Computed values

a-InGaZnO4 model prepared by cooling at 270 K/ps, O atom (neighbours Zn at 2.00 Å (which has 4 O), Ga at 2.01 Å (5 O), In at 2.06 Å (6 O), In at 2.26 Å (5 O)), defect-free melt-quenched model 3, after rearrangement to a lower-energy configuration, 1 eV broadening, energies calibrated against the measured peak of ZnO | LAK with a full core hole on r2SCAN geometries (remark: not checked against measurements; a learned potential made the glass) | peak cross-section of the O K-edge absorption (1st of 3 peaks) 0.81 Mb | peak cross-section of the O K-edge absorption (2nd of 3 peaks) 0.97 Mb | peak cross-section of the O K-edge absorption (3rd of 3 peaks) 0.37 Mb